Computed values

r2SCAN+U gives Ba$_{2}$VO(PO$_{4}$)$_{2}$ (C2/c) a calculated energy band gap of 2.3 eV.
r2SCAN predicts that CaCrF$_{4}$ (I4/mcm) has a calculated energy band gap of 2.5 eV.
DD-RSH-CAM with spin-orbit coupling predicts that K$_{2}$AgVSe$_{4}$ (Fddd) has a calculated energy band gap of 2.5 eV.
QSGW gives TiS$_{2}$ (R$\bar{3}$m) a calculated energy band gap of 0.7 eV. Measurements on TiS2 (C6 (CdI2 type), P-3m1) find an optical gap of 0.7 eV (298 K, near-stoichiometric, slightly Ti-rich).
r2SCAN+U gives CdZn$_{7}$Ni$_{8}$O$_{16}$ (R$\bar{3}$m) a calculated energy band gap of 2.0 eV.
r2SCAN+rVV10 predicts that Ag$_{2}$CuAsSe$_{4}$ (I$\bar{4}$2m) has a calculated energy band gap of 0.0 eV.
LDA gives CaHf(BO$_{3}$)$_{2}$ (R$\bar{3}$) a calculated energy band gap of 5.0 eV.
HSE06 gives CaCd$_{3}$O$_{4}$ (Cmmm) a calculated energy band gap of 1.6 eV.
HSE06 predicts that SrSeO4 (P21/c) has a calculated energy band gap of 6.0 eV.
r2SCAN gives ScRhZn (Cmcm) a calculated energy band gap of 0.0 eV.
HSE06 gives Ba$_{4}$OF$_{6}$ (P4$_{2}$/nmc) a calculated energy band gap of 5.0 eV.
r2SCAN gives Pd5Se8 (P-1) a calculated energy band gap of 0.0 eV.
r2SCAN gives Ir3Ge4 (C2/m) a calculated energy band gap of 0.0 eV.
HSE06 predicts that SrV$_{3}$O$_{8}$ (C2/m) has a calculated energy band gap of 2.4 eV.
r2SCANh predicts that ScIrO4 (P21/c) has a calculated energy band gap of 1.1 eV.
GW (G0W0@r2SCAN) gives Al$_{4}$TiO$_{8}$ (C2/m) (start: r²SCAN) a calculated energy band gap of 5.2 eV.